Simulation summary

When neutral lanthanum on the rhodium site (LaRh) in Zn3Rh2La (P6/mmm) (36-atom supercell, elemental reference states) is calculated with BEEF-vdW (remark: doubtful: it includes the strain energy of another functional's geometry), the formation energy E_f is 2.97 eV.
We ran DFT (PBEsol) on a neutral phosphorus-site vacancy (VP) in ordered AlP0.25Sb0.75 (R3m) (32-atom supercell, elemental reference states) and found that its formation energy E_f is 3.09 eV.
We ran r2SCAN+D4 on neutral lithium at an interstitial site (Li_i) in ordered InAs0.75Sb0.25 (Pmm2) (32-atom supercell, elemental reference states) (remark: doubtful: the k-mesh, or the interpolation on it, may be too coarse) and found that its formation energy E_f is -0.51 eV.
We ran DFT (r2SCAN) on a neutral Ag vacancy (site 5 of 7) in Ag7Al3 (P1) (30-atom cell, Al-rich) and found that its formation energy E_f is 0.69 eV.
When a neutral oxygen-site vacancy (VO) in Rh2SrO6 (P-31m) (27-atom supercell, elemental reference states) is calculated with DFT (PBEsol) (remark: doubtful), the formation energy E_f is 1.92 eV.
We ran DFT-LDA on a neutral tungsten-site vacancy (VW) (site 3 of 3) in MoW2N3 (P1) (36-atom supercell, elemental reference states) (remark: doubtful: it includes the strain energy of another functional's geometry) and found that its formation energy E_f is -1.02 eV.
We ran SevenNet-0 (machine-learned potential) on neutral platinum on the selenium site (PtSe) (site 2 of 3) in Pt3TeS2Se3 (P3m1) (36-atom supercell, elemental reference states) (remark: doubtful: it includes the strain energy of another functional's geometry) and found that its formation energy E_f is 1.14 eV.
When a neutral niobium-site vacancy (VNb) in Nb4Ba3O12 (Im-3m) (38-atom supercell, elemental reference states) is calculated with SevenNet-l3i5 (machine-learned potential), the formation energy E_f is 5.98 eV.